DFT results

Q: What does r2SCAN+SOC give for valence-band holes in orthorhombic Tl2PdSe2 [#55] (remark: The undoped crystal's own electrons and holes change the coefficient by 10 μV/K or more up to 10²⁰ per cm³ at 300 K, up to 10²⁰ at 600 K and up to 10²¹ at 900 K, and the second set's often at heavier doping and lower temperature too. Those values, of which some even have their sign reversed, hang on the overlap, and on giving electrons and holes the same relaxation time. r2SCAN can close a real gap. HSE06 gives these bands a gap of 0.11 eV)?
A: The Seebeck coefficient at 600 K (doping 1e+18 per cm³) is -61 μV/K, the Seebeck coefficient at 600 K (doping 1e+19 per cm³) is -58 μV/K, the Seebeck coefficient at 600 K (doping 1e+20 per cm³) is -32 μV/K and the Seebeck coefficient at 600 K (doping 1e+21 per cm³) is 63 μV/K.